- ordered PbZr$_{0.6}$Ti$_{0.4}$O$_{3}$ (R3m), under biaxial strain of -1.2% in the (0001) plane: PBE hole effective mass (harmonic mean over directions) 0.776 m_e, E(ε) − E(0) 3.642 meV per atom, ⟨σ$_{∥}$⟩ (tension positive) -3.202 GPa
- ordered Si$_{2.5}$Ge$_{0.5}$N$_{4}$ (Pm), +2.4% [010] uniaxial strain, lateral dimensions fixed: LDA hole effective mass (harmonic mean over directions) 0.999 m_e
- Pb$_{2}$HfSnO$_{6}$ (P4mm): LDA hole effective mass (harmonic mean over directions) 1.013 m_e
- Zr2BiAs3S12 (Pm): PBE hole effective mass (harmonic mean over directions) 1.202 m_e
- ordered Y$_{3}$Sc$_{0.5}$Ga$_{0.5}$N$_{4}$ (P2/m): PBEsol (remark: doubtful: the gap is so narrow that the bands may be inverted) hole effective mass (harmonic mean over directions) 0.370 m_e
- ordered Cd$_{0.2}$Mg$_{0.8}$S (R3m): r2SCAN hole effective mass (harmonic mean over directions) 0.665 m_e
- Al$_{3}$As$_{2}$Sb (I-4m2): AM05 hole effective mass (harmonic mean over directions) 0.211 m_e, modulus of rigidity (Hill average) 35.41 GPa, E$_{Hill}$ 89.55 GPa, stiffness matrix element C11 118.0 GPa, stiffness matrix element C12 25.87 GPa
- ScCu$_{2}$GaO$_{4}$ (P-3m1): PBE (remark: doubtful) hole effective mass (harmonic mean over directions) 1.338 m_e
- CuPt-ordered In$_{0.5}$Al$_{0.5}$P (R3m): PBEsol hole effective mass (harmonic mean over directions) 0.247 m_e
- MgGeO$_{3}$ (P4mm), P = 1.5 GPa: r2SCAN (remark: doubtful) hole effective mass (harmonic mean over directions) 1.163 m_e
- ordered InP$_{0.75}$As$_{0.25}$ (Cm): rSCAN hole effective mass (harmonic mean over directions) 0.161 m_e
- SnSi$_{2}$O$_{6}$ (C2), P = 16 GPa: LDA (remark: doubtful) hole effective mass (harmonic mean over directions) 1.633 m_e